First-principles data

With PBEsol on rescaled r2SCAN geometries, we obtain for cleavage through a sheet of Cu on Mo sites in the (001) plane of MoSi$_2$ (I4/mmm) (C11b, Cu areal density 2.44 atoms/nm², i.e. 1 per 4 primitive cells of the cleavage plane, no net charge, cleavage between layers separated by 1.33 Å, symmetric Si termination) (remark: not checked against measurements) a change in unrelaxed cleavage energy per Cu atom with respect to the pristine crystal of -2.01 eV, a critical stress σ$_c$ for rigid cleavage, estimated at the r²SCAN peak-stress opening of 31.2 GPa and an estimated change in peak cohesive stress (σ$_{max}$ − σ$_{max}$,pure)/σ$_{max}$,pure at the r2SCAN peak-traction opening of -13.0 %.